formula & case & theory & nearest nonbonded approach of adsorbate B to surface Cl [Å] & largest Δd(B-Cl) on adsorption [Å] \\
\hline
BCl3 on a Ge(100)-(2×1) slab whose dimer atoms each carry one Cl & molecularly adsorbed at 0.78 per nm² & r²SCAN+rVV10 & 3.35 & 0.004 \\